DFT results

RPBE run on BaSrHfTiO6 [Pmmm] finished: calculated band gap = 2.39 eV
DFT-PBEsol run on intermetallic W5Mo2 [Fmmm], +3.6% axial strain in the [010] direction finished: calculated band gap = 0.00 eV
HSE06@PBE run on Pt3ZnO6 (platinum zinc oxide) [Cmmm], uniaxially strained by +1.5% along [100], zero transverse strain finished: calculated band gap = 1.18 eV
GW (G0W0 from LDA) run on ordered Sn0.5Si0.5O2 [Cmmm], -1.5% equibiaxial strain in (100) finished: calculated band gap = 4.58 eV
HSE03 run on Pt4S5Te2Se, 2D sheet finished: calculated band gap = 1.37 eV
PBE+D3(BJ) run on LiCaHSnO4 [P21] finished: calculated band gap = 2.81 eV
GW (G0W0 from LDA) run on InGaAlP3 (indium gallium aluminum phosphide) [P3m1], shear strain of +3.6% between the [1-100] and [0001] directions finished: calculated band gap = 1.58 eV
PBE+U run on CaCo2ZrO6 (calcium cobalt zirconium oxide) [R32] finished: calculated band gap = 1.63 eV
HSE06+D3(BJ) run on GaAl3S6 [R3], +0.8% biaxial strain in the (0001) plane finished: calculated band gap = 2.80 eV
DFT-HSE06 run on WMoO6, sheet, -3% biaxial strain in its plane finished: calculated band gap = 1.05 eV
DFT (LDA) run on FeVO4-II, shear strain of +2.25% between the [010] and [001] directions finished: calculated band gap = 0.00 eV [experiment: unstrained FeVO4 (phase I, P-1): band gap = 2.1 eV]
HSE06@PBE run on Y2TaNbO8 [C2], -3% uniaxial strain along [010] finished: calculated band gap = 5.71 eV